Compound, Symmetry, System, Method, Remark, Result
β-Si3N4(0001) slab terminated by 6.0 OH and 6.0 NH per square nanometer of surface, -, "O atom (bonded to N and Si of the surface; accepting an H bond from O) of adsorbed atomic O, surface coverage 0.67 nm⁻²", HSE06 ΔSCF on r2SCAN+rVV10 geometries, "not checked against measurements; the surface is metastable, as it has a lower form; a bond of the surface opens; less sure, as electrons probably drifted into a level that the hole pulls down", ΔBE(O 1s) vs. gas-phase H2O (reference O bonded to 2 H) -1.29 eV
wurtzite GaN, P63mc, "Fe on Ga's site next to Sn on Ga's site, charge 0, spin 2, about Cs symmetry, nucleus: Ga with 4 N at 1.90 to 1.97 Å, 3.2 Å from the atom with the most spin, mean of 2 alike", r2SCAN on HSE06 geometries, -, ⁶⁹Ga quadrupolar coupling constant CQ -11.3 MHz; ∫(ρ↑ − ρ↓) dV over the atom's Voronoi cell 0.008 electrons
α-cristobalite SiO2(101) with 4.9 single silanols per nm², -, "band of the symmetric C-H stretch of CH3 bonded to C (mixed with the symmetric C-H stretch of CH2 bonded to C and N; 2 modes per cell) at the reacting site after the step O-H* + SiMe3(NEt2) → O-SiMe2(NEt2)* + CH4, 1.6 nm² cell", r2SCAN+rVV10, such values missed their lab check in r2SCAN+rVV10; the product may have lower forms, minimum harmonic wavenumber among the band's modes 3019 1/cm; harmonic vibrational frequency of the band's highest mode 3025 1/cm
"MoS2 nanosheet one layer thick, carrying 8.6 H adatoms per square nanometre", -, "reaction H(g) → H(surface), in-plane supercell area: 1.40 nm2", rev-vdW-DF2//r2SCAN+rVV10, "not checked against measurements; a rebuilt layer, which a real surface needn't reach; its electronic state is in doubt", average reaction energy from zero to this coverage -1.55 eV
rutile O2Sn, P4_2/mnm, "substitutional In impurity at the Sn site complexed with a substitutional Sb impurity at the Sn site (In_Sn–Sb_Sn), charge +1, spin 1/2, about Cs symmetry, nucleus: Sn with 6 O at 2.01 to 2.17 Å, 2.17 Å from the atom with the most spin", HSE06 hybrid DFT, the isotropic part lacks core polarization, smallest-magnitude principal value of the ¹¹⁹Sn hyperfine tensor 93.5 MHz; ¹¹⁹Sn hyperfine A-tensor eigenvalue with the second-largest absolute value 100 MHz; A(¹¹⁹Sn) principal value (largest in magnitude) 113 MHz
tetragonal (P42/nmc) Hf0.5Zr0.5O2 with Tm on 6.25% of the cation sites and compensating vacancies on 1.56% of the O sites, -, "stress-free, one quasi-random Hf15Zr15Tm2O63 cell", r2SCAN+rVV10, -, mean BEC of Tm 3.96 e; mean BEC of Hf 5.28 e; mean BEC of Zr 5.39 e; mean BEC of O -2.67 e
MgO, -, "substitutional Fe impurity at the Mg site (Fe_Mg), charge +2, spin 2, about D4h symmetry, nucleus: O with 1 Fe at 2.09 Å and 5 Mg at 2.11 to 2.16 Å, 2.09 Å from the atom with the most spin, mean of 2 alike", DD-PBE0 on HSE06 geometries, -, isotropic ¹⁷O HFCC -14.5 MHz; electron–nuclear dipolar coupling constant T for ¹⁷O (A∥ = A_iso + 2T) -4.57 MHz; ¹⁷O nuclear quadrupole coupling e²Qq/h -2.03 MHz; ∫(ρ↑ − ρ↓) dV over the atom's Voronoi cell 0.129 electrons
bond-breaking step CH3CH2OH* → CH3CH2O* + hydrogen adatom on ruthenium (0001) with a preadsorbed CH2CHCHCH2 density of 2.0 nm⁻², -, periodic surface cell of 1.02 square nanometres, rev-vdW-DF2, this method missed its lab check on clean surfaces' barriers; any barrier to entering the layer is left out, transition-state energy relative to the gas-phase reactant -0.10 eV
amorphous In-Zn-O with In:Zn = 1:3, -, "Zn atom (bonded to 4 O and 1 H; to 4 O without the defect; 1.89 Å from the defect) at an O vacancy holding two H (charge 0; as two H on metals; the missing O was bonded to 4 Zn; nearest metals Zn at 1.7 Å, Zn at 2.0 Å, Zn at 2.5 Å, Zn at 3.1 Å and Zn at 3.4 Å)", HSE06 on r2SCAN geometries, such values missed their lab check; a learned potential made the glass; includes a lasting rearrangement of the glass, ⁶⁷Zn quadrupolar coupling constant C_Q 9.3 MHz
GaInO4Zn, R3m, "As interstitial defect (As_i), ordered approximant, 1e20 defects/cc, each with charge +3, excl. free-carrier scattering, directional avg.", PBEsol (partly with r2SCAN force constants) + T-matrix and Boltzmann transport, "the same calculation in r2SCAN missed its lab check on dopants that give free carriers; the defect's scattering is probably a little low; the real, disordered material conducts heat much less well; rough, as an atom is too loosely held to be harmonic", "κL (300 K, boundary MFP 20 nm) 3.89 W/(m K); κL (300 K, boundary MFP 100 nm) 5.69 W/(m K); κL (300 K, boundary MFP 1000 nm) 8.17 W/(m K)"
the reaction Al(CH3)Cl* → AlCl* + CH3* on Al-terminated NiAl(100), -, -, rev-vdW-DF2, this method puts whole depositions too far uphill, ΔE_rxn (species adsorbed separately) -0.46 eV
interstitial H at the coincidence interface of RuAl(110) with O-terminated α-quartz SiO2(0001), -, "one solute atom per 1.26 nm², matched at 10:6 surface cells, rotated by 0°, SiO2 strained by 1.1% and -1%", DFT (PBEsol), "the same calculation in r2SCAN missed its lab check; an idealized interface, with no sites tried inside the SiO2; the partner has distorted; the fracture surfaces are metastable; the interface was relaxed in a higher electronic state; the conductor would break within itself first; the bare oxygen-rich face may have a lower form", "change in Griffith work of interfacial separation per solute atom (Rice-Wang, negative if embrittling), solute on the RuAl fracture surface 0.09 eV"
Si-O bond of Si(OH)3-OC(O)CH3 (model cluster of deposited SiO2) cleaved in water by the HF2⁻ ion, -, "3 additional explicit H₂O, etchant at 1 mol L⁻¹, associative reaction path", r2SCAN-D4/SMD//B3LYP-D4, this method missed its lab check, Gibbs free energy of activation ΔG‡ at 25 °C for the greatest climb from the reactants or any previously reached minimum 20.6 kJ/mol; log10(k_Eyring/s⁻¹) per bond at 25 °C with 1 mol/L etchant 9.2
decomposition of CH2OH* into CHOH* and H* over Si/Ti-terminated TiSi2(131) in the C54 phase (lattice constants ordered a < b < c), -, -, harmonic transition-state theory on rev-vdW-DF2, this method missed its lab check on barriers, "decadic logarithm of the forward rate coefficient in s⁻¹ at 200 °C 4.6; decadic logarithm of the forward rate coefficient in s⁻¹ at 300 °C 6.0; decadic logarithm of the forward rate coefficient in s⁻¹ at 400 °C 7.0; log10(k_rev/s⁻¹) at 300 °C, per site at unit coverages 7.3"
Ge(111) with every top Ge atom bearing a single H, -, "etch step (*Ge)GeCl3 + Cl(g) → *Ge• + GeCl4(g) (Cl• breaking the last Ge-Ge back bond; once the site has reacted with 2 HCl), in-plane supercell area: 1.25 nm2", HSE06-D3(BJ)//r2SCAN+rVV10, this method missed its lab check on barriers; a barrierless path may exist; its electronic state is in doubt; semilocal DFT tends to lower or remove radicals' barriers, activation energy from the adsorbed state 0.46 eV; reverse barrier from the adsorbed products 2.35 eV; largest cumulative energy rise from any state to a later one on the reaction and desorption pathway 0.53 eV
CdTe (space group F-43m) doped with 2.3×10²⁰ cm⁻³ Na occupying 1.56% of the Cd sublattice, -, "ordered doping with neutral centers, lattice parameters constrained to undoped r2SCAN+rVV10 values, excluding spin-orbit coupling", r2SCAN meta-GGA, not checked against measurements, doping-induced valence band edge shift (aligned at the host cores) 0.029 eV; remaining spectral weight at the top of the valence band 96 %; atom-projected weight of Na at the valence band edge EV 0.1 %; doping-induced conduction band edge shift (aligned at the host cores) 0.046 eV; spectral weight PKm(k) of the conduction band edge state 98 %; Na contribution to the conduction band minimum 0.1 %
amorphous InGaZnO_x (In/Ga/Zn molar ratio 1/2/1), -, "Ga atom (bonded to 4 O; 3.61 Å from the defect) at an O vacancy holding one H (charge +1; as H on metal; the missing O was bonded to 1 In and 2 Ga; nearest metals Ga at 1.8 Å, Ga at 2.2 Å, In at 3.3 Å, In at 3.4 Å and Ga at 3.5 Å)", r2SCAN meta-GGA, "not checked against measurements; a learned potential made the glass; without the cell's charged background, about 0.2 eV higher per unit of positive charge; with the core hole its sign may differ", "ΔEB(Ga 1s, initial state) with respect to the pristine-film Ga average 0.62 eV; initial-state contribution to the Ga 1s binding energy shift, referenced to the same atom with no defect present 0.41 eV"
in-plane S_Se + V_Se pair in a suspended 2H-WSe2 monolayer, -, -, r2SCAN+rVV10, such values missed their lab check, trap level Et − Ev (-/0) 1.51 eV; trap depth Ec − Et (-/0) 0.19 eV; vacuum-aligned ε(0/-1) -3.83 eV
amorphous In-Ga-O with In:Ga = 1:5, -, "Ga atom (bonded to 4 O; 3.07 Å from the defect) at an O vacancy holding one H (charge +1; as H on metal; the missing O was bonded to 3 Ga; nearest metals Ga at 1.9 Å, Ga at 2.1 Å, Ga at 2.4 Å, Ga at 3.4 Å and Ga at 3.6 Å)", HSE06 on r2SCAN geometries, "such values missed their lab check; a learned potential made the glass; includes a lasting rearrangement of the glass; the sign means little, as η is near 1", gallium-71 quadrupolar coupling C_Q 11.7 MHz
NbSi2, P6_222, "vacancy-mediated Bi diffusion, replacing silicon, with a silicon-site vacancy as its partner", r2SCAN meta-GGA, -, QTAIM (Bader) net atomic charge of Bi at the saddle point -0.29 e; μ(Bi) at the transition state 0 μ_B; transition-state relaxation volume 13.3 Å3; closest Bi-Si contact in the saddle-point configuration 2.71 Å; closest Bi-Nb contact in the saddle-point configuration 2.74 Å
P adsorbed on Nb(110), -, "P areal density 1.6 nm⁻², minimum-energy site", rev-vdW-DF2, -, z(P) − z(top atoms of clean surface) 1.68 Å; P–Nb nearest-neighbour distance 2.43 Å; q_Bader(P) -1.00 e
Rh, Fm-3m, "Ir randomly substituted for Rh, N_defects/N_sites = 5.8/100", DFT (PBEsol), -, typical nearest-neighbour Ir–Ir separation 3.42 Å; typical separation of Ir from its nearest Rh neighbour 2.66 Å; typical nearest-neighbour Rh–Rh separation 2.67 Å
gas-phase dissociative ionization e⁻ + MoO2H(iPr-amd) → MoO2H + iPr-amd⁺ (rearranged) + 2 e⁻, -, "iPr-amd: N,N'-diisopropylacetamidinato", r2SCAN-D4//ωB97X-D3(BJ), not checked against measurements, "Eth (thermochemical, 0 K) 10.19 eV"
one Sc adatom on free-standing monolayer h-BN carrying a single Stone-Wales defect, -, -, rev-vdW-DF2 on r2SCAN+rVV10 geometries, the same calculation in r2SCAN+rVV10 missed its lab check, "binding energy at the most stable site, relative to the free atom (positive = bound) 4.57 eV; relative energy of the deepest site (zero: adatom on pristine sheet) -4.03 eV"
Si, Fd-3m, "As interstitial at the perfect screw (0°) dislocation, Burgers vector 1/2⟨110⟩, line along ⟨110⟩, core structure: glide set, reconstructed with a double period, one defect per 15.4 Å of line", r2SCAN meta-GGA, -, "d_min(As–X) in bulk, X = any neighboring atom, charge state 0 2.26 Å; net charge on the arsenic atom from Löwdin population analysis, for the bulk defect with total charge 0 -0.04 e; local magnetic moment of As in the bulk host, charge state 0 (Hirshfeld partitioning) 0.35 μ_B; bulk defect relaxation volume (q = 0) 19.9 Å3"
H_i point defect near the interface of a-Y2O3 on a-SiO2, -, "3.8 Å inside a-Y2O3 from interface 1, coordinated by 1 O (q = +2) or 3 Y (q = -1)", TASK, "one site in one model; includes a wider rearrangement of the stack; the H stays a proton, with its electrons on the stack's own atoms; not converged with the cell's size; its depth differs with its charge; the same calculation in HSE06 missed its lab check", effective correlation energy U for defect charge q = 0 -3.03 eV
the product complex of the gas-phase ligand exchange InHF2 + SiH4 → InH2F + SiH3F, -, singlet, ωB97M-V//ωB97X-D3(BJ), not checked against measurements, "H(298 K) − ΣH(free reactants, 298 K) -115.8 kJ/mol"
monoclinic HfO2, P21/c, "Ba on Hf's site next to Sn on Hf's site, in its lowest form at each charge", r2SCAN meta-GGA, the supercell may bias an open shell's anisotropy; not checked against measurements, "change in formation energy per unit tensile biaxial strain in the (001) plane for charge state -1 with the Fermi level at the valence band maximum -332 meV/%; ∂E_form/∂ε for [100] uniaxial loading with free lateral relaxation, tensile strain positive, charge -1, Fermi energy at the VBM -129 meV/%"
Mg at the Σ3 (111)[1-10] symmetric tilt grain boundary in bcc W, -, "substituting for W, 1.44 solute atoms per nm²", r2SCAN + Landauer transport, this method missed its lab check on pure metals' clean boundaries; may not be converged, solute-induced increase in specific grain boundary resistance -0.050 fΩ m²; ASR (area-specific resistance) 1.42 fΩ m²; R̄ 54.6 %; G/A (Landauer) 0.3836 ×10¹⁵ S/m²
"C substituting for O in a stack of a-HfO2 and a-SiO2 between TiN(001) electrodes, with 1.7 extra O per nm²", -, "10.6 Å from the electrode's outer plane at interface 1 (with the amorphous HfO2) and 1.6 Å from the boundary between the oxides, in the amorphous HfO2, at a site bonded to 3 Hf, 8.6×10¹³ per cm²", HSE06 hybrid DFT, one site in one model, "charge state of the defect when the electrode sets the Fermi level -2 e; electron transfer to the electrode from the defect (QTAIM/Bader), number of electrons -0.96; shortest bond length of the C atom, to Hf 2.100 Å; Q_Bader(C) -1.94 e"
PtSi, Pnma, "structure type MnP, lattice parameters b < a < c, [001] tensile test under uniaxial stress conditions", DFT (PBEsol), "in r2SCAN the structure is unstable, or nearly so, even before it's strained", true stress in tension at 1% strain 1.92 GPa; true stress in tension at 2.5% strain 4.69 GPa; true stress in tension at 5% strain 8.91 GPa; true stress in tension at 7.5% strain 12.4 GPa; true stress in tension at 10% strain 14.8 GPa; true stress in tension at 12.5% strain 16.0 GPa
a single Ir adatom on Ag(111) under 1.5% of biaxial tension, -, -, RPBE, the same calculation in r2SCAN+rVV10 missed its lab check on metal adatoms; functionals disagree on its spin, atomic adsorption energy with respect to the isolated atom (negative means binding) -2.675 eV